DFT (LDA) run on barium strontium tungsten oxide (BaSrW2O8) (I-4, no. 82) finished: energy of mixing from BaWO4 and SrWO4 in the I41/a structure = 9.111 meV/atom, highest zone-centre vibration of the computed cell = 935.5 cm⁻¹
DFT-r2SCAN run on TlNa2KBrCl3 (Pm, no. 6) (remark: without LO-TO splitting) finished: top optical phonon = 175 cm-1